Calculated properties

Calculations on CsYLuBr7 (space group Amm2) with PET-OMat-S (machine-learned potential) yield a bulk elastic modulus of 26 GPa.
Calculations on Ca<sub>4</sub>HfPtO<sub>8</sub> (space group P2/m) with MACE-MPA-0 (machine-learned potential) yield a bulk elastic modulus of 119 GPa.
Calculations on Ag<sub>5</sub>Cu<sub>3</sub> (space group R3m) with EAM (force field) yield a bulk elastic modulus of 128 GPa.
Calculations on BaCaAuO<sub>2</sub>Cl (space group P2/m) with DFT-PBEsol yield a bulk elastic modulus of 50 GPa.
Calculations on Ti<sub>2</sub>GaSnGe<sub>2</sub> (space group P1) with MACE-MPA-0 (machine-learned potential) yield a bulk elastic modulus of 114 GPa.
With PET-OMat-S (machine-learned potential), we obtain for Sc<sub>3</sub>Ni<sub>2</sub>Ga (space group P4/mmm) a bulk elastic modulus of 95 GPa.
Calculations on Y<sub>9</sub>Zn<sub>2</sub>Ga (space group Cmmm) with DFT-PBEsol yield a bulk elastic modulus of 49 GPa.
With DFT-PBEsol, we obtain for Ti<sub>10</sub>PdPt (space group C2/m) a bulk elastic modulus of 138 GPa.